C15 ScAl$_2$ | PBE | energy of formation -0.5 eV/atom; vs measured: formation enthalpy = -141.6 kJ/mol, or -0.4892 eV/atom (reaction calorimetry)
MoCSi (I4mm) | r²SCAN | lattice constant a 2.954 Å | lattice constant c 8.609 Å | density 6.016 g/cm³ | mean distance to the nearest neighbour 2.142 Å | shortest distance from Mo to its first shell of neighbours 2.140 Å | longest distance from Mo to its first shell of neighbours 2.140 Å
MnFe$_2$Ni$_3$ (Pmmm), -3.6% biaxial strain parallel to (100) | MEAM (force field) | energy relative to the unstrained cell 31.45 meV/atom | mean in-plane stress, positive in tension -12.29 GPa
Ni$_6$MgAlC$_2$ (P4/mmm), under 15 GPa | AM05 | density of states within about 0.2 eV of the Fermi level 0.493 states/eV per atom
TaVSe$_5$ (Cmcm), under 6 GPa | TPSS | density of states within about 0.4 eV of the Fermi level 0.605 states/eV per atom
ZrMoS$_4$ (Cm) | r2SCAN+D3(BJ) | energy of formation -1.2 eV/atom
Ba$_2$ScTaO$_6$ (P4/mmm) | PBE (remark: doubtful) | lowest optical phonon at the zone centre (negative if imaginary) -115.5 cm⁻¹ | mean electronic relative permittivity 5.071 | long-wavelength refractive index (mean over directions) 2.252
Hf2ZrTiN4 (P2/m), -1.5% biaxial strain in the (001) plane | PBEsol | density of states within about 0.2 eV of the Fermi level 0.373 states/eV per atom | energy relative to the unstrained cell 7.588 meV/atom | mean in-plane stress, positive in tension -7.405 GPa